{"compound": "m-HfO2", "system": "pair made of an interstitial lithium atom and hafnium-site yttrium, charge +1, spin 1/2, about C1 symmetry, nucleus: O with 3 Hf at 2.04 to 2.18 Å, 2.65 Å from the atom with the most spin", "method": "r2SCAN on HSE06 geometries", "remark": "a lower, rearranged state exists; in a test radical the isotropic part was over 25% off the all-electron value", "¹⁷O isotropic hyperfine coupling constant [MHz]": -19.7, "electron–nuclear dipolar coupling constant T for ¹⁷O (A∥ = A_iso + 2T) [MHz]": -19.9}
{"compound": "zincite (OZn)", "system": "pair made of zinc-site sodium and oxygen-site nitrogen, charge -1, spin 1/2, about C3v symmetry, nucleus: O with 4 Zn at 1.96 to 2.01 Å, 3.01 Å from the atom with the most spin, mean of 3 alike", "method": "r2SCAN on HSE06 geometries", "remark": "in a test radical the isotropic part was over 25% off the all-electron value", "¹⁷O isotropic hyperfine coupling constant [MHz]": -13.1, "electron–nuclear dipolar coupling constant T for ¹⁷O (A∥ = A_iso + 2T) [MHz]": -4.89}
{"compound": "β-Ga2O3", "system": "pair made of gallium-site zinc and gallium-site calcium, charge -1, spin 1/2, on the Ga site with 4 O at a mean 1.84 Å and the Ga site with 6 O at a mean 2.00 Å, about C1 symmetry, nucleus: O with 1 Ga at 1.86 Å, 1 Zn at 1.97 Å and 1 Ca at 2.24 Å, with the most spin", "method": "PBEsol on HSE06 geometries", "¹⁷O isotropic hyperfine coupling constant [MHz]": -29.1, "electron–nuclear dipolar coupling constant T for ¹⁷O (A∥ = A_iso + 2T) [MHz]": -85.7, "oxygen-17 quadrupole coupling constant (QCC) [MHz]": -7.41, "Voronoi spin population of the atom [electrons]": 0.565}
{"compound": "ordered Hf0.5Zr0.5O2", "space_group": "#7", "system": "pair made of hafnium-site gallium and zirconium-site aluminum, polar orthorhombic phase, Hf and Zr in alternate (001) planes, charge -1, spin 1/2, about C1 symmetry, nucleus: O with 1 Zr at 2.02 Å and 2 Hf at 2.02 to 2.11 Å, 2.82 Å from the atom with the most spin", "method": "DD-PBE0 on HSE06 geometries", "remark": "this charge is never the stable one", "¹⁷O isotropic hyperfine coupling constant [MHz]": -3.14, "electron–nuclear dipolar coupling constant T for ¹⁷O (A∥ = A_iso + 2T) [MHz]": -3.10, "oxygen-17 quadrupole coupling constant (QCC) [MHz]": -1.03, "Voronoi spin population of the atom [electrons]": 0.016}